{"compound": "intermetallic Ba2Ca3Fe3Al6", "space_group": "No. 160", "method": "PBE", "length of lattice vector a [Å]": 5.642, "c-axis length [Å]": 35.37}
{"compound": "Cd2STe", "space_group": "P-4m2", "system": "+1.5% biaxial strain in the (110) plane", "method": "r2SCAN", "calculated electronic band gap [eV]": 0.83}
{"compound": "KSbO2", "space_group": "No. 166", "method": "PBE", "lowest Γ-point phonon frequency excluding acoustic modes (imaginary reported as negative) [1/cm]": -165.8}
{"compound": "iron platinum germanide Fe6PtGe", "space_group": "No. 123", "method": "r2SCAN", "remark": "doubtful: it includes the strain energy of another functional's geometry", "formation energy per atom [eV per atom]": -0.10}
{"compound": "Ca5OSe4", "space_group": "I4/mmm", "method": "PET-OMat-S+D3(BJ) (machine-learned potential)", "volume per atom [Å^3/atom]": 23.3}
{"compound": "YScInN3", "space_group": "Imm2", "method": "PET-OMat-S (machine-learned potential)", "remark": "without LO-TO splitting", "highest phonon wavenumber at q = 0 (without LO–TO splitting) [1/cm]": 520}
{"compound": "lithium tantalum niobium oxide Li2TaNbO6", "space_group": "No. 123", "method": "MACE-MPA-0+D3(BJ) (machine-learned potential)", "formation energy per atom [eV per atom]": -2.61}
{"compound": "CoAuIn2", "space_group": "Cmmm", "system": "+3% biaxial strain in the (100) plane", "method": "PBEsol", "maximum local spin moment [Bohr magnetons]": 1.373}
{"compound": "tantalum niobium bismuth oxide Ta2NbBiO10", "space_group": "No. 6", "method": "PET-OMat-S (machine-learned potential)", "volume per atom [Å^3/atom]": 15.1}
{"compound": "ordered Sn0.5Ge0.5", "space_group": "No. 186", "method": "PBE", "elastic tensor component C44 [GPa]": 23.95}
{"compound": "tin tungsten oxide SnWO5", "space_group": "No. 31", "system": "-3% uniaxial strain along [100]", "method": "PBE", "calculated electronic band gap [eV]": 1.06}
{"compound": "intermetallic Pd3Ir", "space_group": "No. 221", "method": "PBEsol", "remark": "without LO-TO splitting", "highest phonon wavenumber at q = 0 (without LO–TO splitting) [1/cm]": 232}